| crystal | symmetry | system | theory | remark | single stable charge state of the dopant [e] |
|---|---|---|---|---|---|
| InAl3As4 | P-43m | interstitial K, an ordered alloy | DD-RSH-CAM | the carriers may be the host's own; a lower state may be missing; a further charge may be stable; this method missed its lab check | 1 |
| Ga$_3$AlP$_4$ | P-43m | point defect $\mathrm{Gd_{Ga}}$, an ordered alloy | DD-RSH-CAM | - | 0.00 |
| InSb | - | point defect $\mathrm{Sc_{In}}$ | r2SCAN+rVV10 with HSE06 band edges | this method missed its lab check | 0.00 |